Calculated properties

At the PET-MAD-S 1.6 (machine-learned potential) level, rhombohedral In<sub>5</sub>N<sub>7</sub>Y<sub>2</sub> (R-3m, #166) shows an arithmetic mean of the Voigt and Reuss shear moduli of 96.72 GPa, a Young's modulus (Voigt–Reuss–Hill average) of 244.2 GPa, a c<sub>11</sub> of 325.8 GPa, a c<sub>12</sub> of 107.3 GPa, a c<sub>13</sub> of 86.52 GPa and a c<sub>33</sub> of 329.1 GPa.

According to DFT (PBEsol), orthorhombic ordered Sc<sub>0.75</sub>Ga<sub>0.25</sub>N (Pmmm, #47) (in the unit cell of Sc<sub>3</sub>InN<sub>4</sub>) has an arithmetic mean of the Voigt and Reuss shear moduli of 109.9 GPa, a Young's modulus (Voigt–Reuss–Hill average) of 267.7 GPa, a Poisson's ratio (Voigt–Reuss–Hill average) of 0.218, a longitudinal sound speed in the polycrystalline material of 8.051 km/s and a polycrystalline transverse sound velocity of 4.836 km/s.

At the PET-MAD-S 1.6+D3(BJ) (machine-learned potential) level, HfSiC2 (P63mc) shows an arithmetic mean of the Voigt and Reuss shear moduli of 77.01 GPa, a Young's modulus (Voigt–Reuss–Hill average) of 200.2 GPa, a c<sub>11</sub> of 288.0 GPa, a c<sub>12</sub> of 99.25 GPa, a c<sub>13</sub> of 108.3 GPa and a c<sub>33</sub> of 290.7 GPa.

According to PET-OMat-S (machine-learned potential), hexagonal FeO<sub>3</sub>SSc<sub>2</sub> (P-6m2, #187) (remark: doubtful: it relaxed to a cell whose proportions differ from the given one's by over 8%) has an arithmetic mean of the Voigt and Reuss shear moduli of 25.07 GPa, a Young's modulus (Voigt–Reuss–Hill average) of 63.30 GPa, a c<sub>11</sub> of 219.9 GPa, a c<sub>12</sub> of 110.7 GPa, a c<sub>13</sub> of 0.49 GPa and a c<sub>33</sub> of 14.63 GPa.

At the SevenNet-l3i5 (machine-learned potential) level, tetragonal CoFePt<sub>6</sub> (P4mm, #99) shows an arithmetic mean of the Voigt and Reuss shear moduli of 87.98 GPa, a Young's modulus (Voigt–Reuss–Hill average) of 235.7 GPa, a Γ-point frequency of the computational cell's topmost phonon branch of 194.2 cm^-1, a Poisson's ratio (Voigt–Reuss–Hill average) of 0.339, a longitudinal sound speed in the polycrystalline material of 4.445 km/s and a polycrystalline transverse sound velocity of 2.192 km/s.

At the DFT (PBEsol) level, trigonal CdHgTe<sub>3</sub>Zn (P3m1, #156) shows an arithmetic mean of the Voigt and Reuss shear moduli of 15.42 GPa, a Young's modulus (Voigt–Reuss–Hill average) of 41.35 GPa, a c<sub>11</sub> of 66.56 GPa, a c<sub>12</sub> of 33.74 GPa, a c<sub>13</sub> of 28.70 GPa and a c<sub>33</sub> of 74.20 GPa.

According to rigid-ion Morse (force field), Li2MgGeO4 (C2/m) has an arithmetic mean of the Voigt and Reuss shear moduli of 60.65 GPa and a Young's modulus (Voigt–Reuss–Hill average) of 158.3 GPa.

At the DFT-LDA level, CsCl-type RuSi (Pm-3m) shows an arithmetic mean of the Voigt and Reuss shear moduli of 121.2 GPa, a Young's modulus (Voigt–Reuss–Hill average) of 318.6 GPa, a c<sub>11</sub> of 551.3 GPa, a c<sub>12</sub> of 154.7 GPa, a c<sub>44</sub> of 86.12 GPa and a Poisson's ratio (Voigt–Reuss–Hill average) of 0.315.

At the PET-OMat-S (machine-learned potential) level, tetragonal INi<sub>8</sub>P (P-4, #81) shows an arithmetic mean of the Voigt and Reuss shear moduli of 20.52 GPa, a Young's modulus (Voigt–Reuss–Hill average) of 58.77 GPa, a c<sub>11</sub> of 185.3 GPa, a c<sub>12</sub> of 134.5 GPa, a c<sub>13</sub> of 125.9 GPa and a c<sub>33</sub> of 159.8 GPa.

At the PET-OMat-S (machine-learned potential) level, Mg6N2PSb (P4/mmm) shows an arithmetic mean of the Voigt and Reuss shear moduli of 58.08 GPa, a Young's modulus (Voigt–Reuss–Hill average) of 141.3 GPa, a c<sub>11</sub> of 146.1 GPa, a c<sub>12</sub> of 54.79 GPa, a c<sub>13</sub> of 49.66 GPa and a c<sub>33</sub> of 148.0 GPa.

At the DFT (r2SCAN) level, tetragonal ordered In<sub>0.5</sub>Ga<sub>0.25</sub>Al<sub>0.25</sub>Sb (P-4m2, #115) shows an arithmetic mean of the Voigt and Reuss shear moduli of 27.43 GPa, a Young's modulus (Voigt–Reuss–Hill average) of 69.22 GPa, a c<sub>11</sub> of 89.34 GPa, a c<sub>12</sub> of 19.56 GPa and a c<sub>13</sub> of 35.79 GPa.

According to MACE-MPA-0 (machine-learned potential), ScYAl2O6 (P-3m1) has an arithmetic mean of the Voigt and Reuss shear moduli of 85.93 GPa, a Young's modulus (Voigt–Reuss–Hill average) of 221.3 GPa, a c<sub>11</sub> of 252.6 GPa, a c<sub>12</sub> of 121.0 GPa, a c<sub>13</sub> of 138.4 GPa and a c<sub>33</sub> of 263.7 GPa.